| Crystal | Symmetry | Case | Functional | Remark | Result |
|---|---|---|---|---|---|
| orthorhombic BeAl<sub>2</sub>SiN<sub>4</sub> | Pna2<sub>1</sub> | cobalt interstitial | r2SCAN, against HSE06's band edges | - | donor ionization energy 2.53 eV; deepest defect level measured from the nearest band edge 2.53 eV; acceptor CTL w.r.t. VBM 4.61 eV |
| orthorhombic Cu<sub>2</sub>Al<sub>2</sub>Te<sub>3</sub>Se | Pmn2<sub>1</sub> | hydrogen interstitial | r2SCAN+rVV10, against HSE06's band edges | - | donor ionization energy 1.29 eV; acceptor CTL w.r.t. VBM 0.26 eV; deepest defect level measured from the nearest band edge 0.26 eV; formation energy of H_i⁺ at the VBM 1.48 eV |
| rhombohedral MgZn<sub>2</sub>WO<sub>6</sub> | R3 | nickel interstitial | r2SCAN, against HSE06's band edges | - | donor ionization energy 0.80 eV; deepest defect level measured from the nearest band edge 1.15 eV |
| CuAu-I ordered InGaAs<sub>2</sub> | - | selenium on the arsenic site | a hydrogen-like model (on r2SCAN+rVV10's band mass) | a hydrogen-like estimate | donor ionization energy 0.00 eV; deepest defect level measured from the nearest band edge 0.00 eV |
| monoclinic Mg<sub>4</sub>Zn<sub>3</sub>O<sub>7</sub> | C2/m | hydrogen interstitial | r2SCAN, against HSE06's band edges | - | donor ionization energy 0.28 eV; deepest defect level measured from the nearest band edge 0.28 eV; acceptor CTL w.r.t. VBM 3.81 eV; formation energy of H_i⁺ at the VBM relative to H<sub>2</sub> gas -0.39 eV |
| W2As3S4 | P312 | interstitial H | r2SCAN+rVV10, against HSE06's band edges | - | donor ionization energy 0.63 eV; acceptor CTL w.r.t. VBM 0.61 eV; deepest defect level measured from the nearest band edge 0.61 eV; formation energy of H_i⁺ at the VBM 1.16 eV |
| monoclinic Li<sub>2</sub>HgAl<sub>2</sub>S<sub>5</sub> | C2 | phosphorus on the sulfur site | r2SCAN, against HSE06's band edges | - | donor ionization energy 1.96 eV; acceptor CTL w.r.t. VBM 2.01 eV; deepest defect level measured from the nearest band edge 1.51 eV; peak position of the acceptor luminescence band 1.47 eV; classical capture barrier height in the configuration coordinate diagram 0.98 eV |
| monoclinic ZrAs<sub>2</sub>O<sub>5</sub> | C2/c | germanium on the arsenic site | r2SCAN, against HSE06's band edges | - | donor ionization energy 2.37 eV; acceptor CTL w.r.t. VBM 2.04 eV; deepest defect level measured from the nearest band edge 2.04 eV |
| tetragonal InAl<sub>3</sub>Sb<sub>4</sub> | I-42m | hydrogen interstitial | r2SCAN, against HSE06's band edges | - | donor ionization energy 0.98 eV; acceptor CTL w.r.t. VBM 0.62 eV; deepest defect level measured from the nearest band edge 0.62 eV; formation energy of H_i⁺ at the VBM 1.32 eV |
| tetragonal BaZrO<sub>2</sub>Te | P4mm | hydrogen interstitial | r2SCAN, against HSE06's band edges | - | donor ionization energy 0.49 eV; acceptor CTL w.r.t. VBM 0.91 eV; deepest defect level measured from the nearest band edge 0.49 eV; formation energy of H_i⁺ at the VBM 0.26 eV |
| cubic Na<sub>3</sub>PoF | Pm-3m | hydrogen interstitial | r2SCAN+rVV10, against HSE06's band edges | - | donor ionization energy 1.28 eV; deepest defect level measured from the nearest band edge 0.98 eV; formation energy of H_i⁺ at the VBM 0.95 eV |
| monoclinic copper germanium sulfide | Cc | hydrogen interstitial | r2SCAN+rVV10, against HSE06's band edges | - | donor ionization energy 0.50 eV; acceptor CTL w.r.t. VBM 0.74 eV; deepest defect level measured from the nearest band edge 0.50 eV; formation energy of H_i⁺ at the VBM 1.10 eV |
| AgHg2InTe4 | I-42m | interstitial H | a hydrogen-like model (on r2SCAN's band mass) | a hydrogen-like estimate | donor ionization energy 0.00 eV; deepest defect level measured from the nearest band edge 0.00 eV |
| monoclinic KCaAgSnO<sub>4</sub> | P2<sub>1</sub>/c | palladium on the silver site | r2SCAN+rVV10, against HSE06's band edges | - | donor ionization energy 2.10 eV; acceptor CTL w.r.t. VBM 1.98 eV; deepest defect level measured from the nearest band edge 0.96 eV; peak position of the acceptor luminescence band 1.62 eV; classical capture barrier height in the configuration coordinate diagram 1.83 eV |
| orthorhombic GaAl<sub>4</sub>N<sub>5</sub> | Cmc2<sub>1</sub> | sodium interstitial | r2SCAN, against HSE06's band edges | - | donor ionization energy 0.38 eV; deepest defect level measured from the nearest band edge 0.38 eV |
| MgAlAsTe | Pca21 | Ge on As's site | r2SCAN, against HSE06's band edges | - | donor ionization energy 2.42 eV; Ge acceptor level above the valence band maximum 1.02 eV; deepest defect level measured from the nearest band edge 1.02 eV |
| BeSiP2 | I-42d | interstitial H | r2SCAN, against HSE06's band edges | - | donor ionization energy 0.52 eV; acceptor CTL w.r.t. VBM 1.35 eV; deepest defect level measured from the nearest band edge 0.52 eV; formation energy of H_i⁺ at the VBM 0.93 eV |
| tetragonal MgCdBe<sub>2</sub>S<sub>4</sub> | I-4 | phosphorus on the sulfur site | r2SCAN, against HSE06's band edges | - | donor ionization energy 2.99 eV; acceptor CTL w.r.t. VBM 1.61 eV; deepest defect level measured from the nearest band edge 1.61 eV; peak position of the acceptor luminescence band 2.10 eV; classical capture barrier height in the configuration coordinate diagram 2.33 eV |
| tetragonal SrCaO<sub>2</sub> | I4<sub>1</sub>/amd | ruthenium interstitial | r2SCAN, against HSE06's band edges | - | donor ionization energy 1.88 eV; acceptor CTL w.r.t. VBM 3.36 eV; deepest defect level measured from the nearest band edge 2.28 eV |
| trigonal Mg<sub>3</sub>Al<sub>4</sub>As<sub>6</sub>S<sub>8</sub>Br<sub>2</sub> | P-3m1 | phosphorus on the sulfur site | r2SCAN+rVV10, against HSE06's band edges | - | donor ionization energy 1.89 eV; acceptor CTL w.r.t. VBM 0.22 eV; deepest defect level measured from the nearest band edge 0.22 eV |
| trigonal GeSb<sub>2</sub>Br<sub>2</sub> | P-3m1 | hydrogen interstitial | r2SCAN+rVV10, against HSE06's band edges | - | donor ionization energy 0.97 eV; acceptor CTL w.r.t. VBM 0.01 eV; deepest defect level measured from the nearest band edge 0.01 eV; formation energy of H_i⁺ at the VBM 1.08 eV |
| CdBe4Te5 | Pmn21 | interstitial H | r2SCAN, against HSE06's band edges | - | donor ionization energy 0.93 eV; acceptor CTL w.r.t. VBM 0.12 eV; deepest defect level measured from the nearest band edge 0.12 eV; formation energy of H_i⁺ at the VBM relative to H<sub>2</sub> gas 1.55 eV |
| rhombohedral KNi<sub>2</sub>AlO<sub>6</sub> | R-3 | cobalt on the nickel site | r2SCAN, against HSE06's band edges | - | donor ionization energy 2.39 eV; acceptor CTL w.r.t. VBM 2.56 eV; deepest defect level measured from the nearest band edge 0.93 eV; classical capture barrier height in the configuration coordinate diagram 5.18 eV |
| trigonal MgZn<sub>2</sub>Te<sub>2</sub>Se | P3m1 | hydrogen interstitial | r2SCAN+rVV10, against HSE06's band edges | - | donor ionization energy 1.60 eV; acceptor CTL w.r.t. VBM 0.71 eV; deepest defect level measured from the nearest band edge 0.71 eV; formation energy of H_i⁺ at the VBM 1.30 eV |
| AgAlO2 | Pna21 | interstitial Ag | a hydrogen-like model (on r2SCAN's band mass) | a hydrogen-like estimate | donor ionization energy 0.07 eV; deepest defect level measured from the nearest band edge 0.07 eV |
| YAlS3 | Pnma | Mg on Al's site | r2SCAN, against HSE06's band edges | - | donor ionization energy 3.03 eV; acceptor CTL w.r.t. VBM 0.15 eV; deepest defect level measured from the nearest band edge 0.15 eV |
| rhombohedral BaBeO<sub>2</sub> | R-3c | gold interstitial | r2SCAN, against HSE06's band edges | - | donor ionization energy 2.72 eV; acceptor CTL w.r.t. VBM 2.51 eV; deepest defect level measured from the nearest band edge 2.51 eV |
| tetragonal BaSr<sub>2</sub>BiIBr<sub>2</sub> | P4/mmm | hydrogen interstitial | r2SCAN, against HSE06's band edges | - | donor ionization energy 1.27 eV; acceptor CTL w.r.t. VBM 0.22 eV; deepest defect level measured from the nearest band edge 0.22 eV; formation energy of H_i⁺ at the VBM 1.30 eV |